Calculated properties

PET-MAD-S 1.6 (machine-learned potential) run on GaP (#166), neutral vacant P site (Va_P), phosphorus-rich, 28 atoms/cell finished: formation enthalpy = 3.10 eV
DFT (PBEsol) run on SnGeO4 (P2/c), neutral O vacancy (next to 2 Ge and 1 Sn), 24-atom cell, from the pure elements finished: formation enthalpy = 3.75 eV
DFT (PBEsol) run on L12 Pd3Fe (Pm-3m), neutral Fe-on-Pd antisite, 32-atom cell, Fe-rich finished: formation enthalpy = 0.08 eV
PET-OMat-S (machine-learned potential) run on SiSn (#1), neutral Sn self-interstitial (Snᵢ), silicon-rich, 24 atoms/cell finished: formation enthalpy = 1.62 eV
PET-OMAD-S (machine-learned potential) run on MoVN₂ (#164), neutral vanadium-on-Mo antisite defect, 36 atoms per supercell, pure elements as reference finished: formation enthalpy = -1.21 eV
DFT (PBE) run on Cs₅Cl₃Br₂ (#65), neutral vacant Br site (Va_Br), 30 atoms per supercell, pure elements as reference (remark: doubtful: it includes the strain energy of another functional's geometry) finished: formation enthalpy = 4.17 eV
DFT (PBEsol) run on orthorhombic BaSi2 (Pnma), neutral Si interstitial, 24-atom cell, Ba-rich (remark: doubtful: it includes the strain energy of another functional's geometry) finished: formation enthalpy = 1.96 eV
DFT (r2SCAN) run on AlGa3AsP3 (R3m), neutral Ga-on-P antisite, 32-atom cell, from the pure elements (remark: doubtful: it includes the strain energy of another functional's geometry) finished: formation enthalpy = 3.11 eV